DFT results

According to r2SCAN, MgB (R-3m) has a plasma energy of 5.8 eV, a root mean square Fermi speed of 0.83 ×10⁶ m/s, a coupling weighted logarithmic mean phonon energy of 56 meV, a coupling weighted root mean square phonon energy of 68 meV, a lambda times mean square phonon energy of 1800 meV² and a phonon energy below which half of lambda lies of 70 meV.

At the HSE06 with spin–orbit coupling level, mobile holes (h⁺) in SrBi2O4 (R-3m) shows a Seebeck coefficient at 300 K (doping 1e+18 per cm³) of 619 μV/K, a Seebeck coefficient at 300 K (doping 1e+19 per cm³) of 420 μV/K, a Seebeck coefficient at 300 K (doping 1e+20 per cm³) of 223 μV/K and a Seebeck coefficient at 300 K (doping 1e+21 per cm³) of 67 μV/K.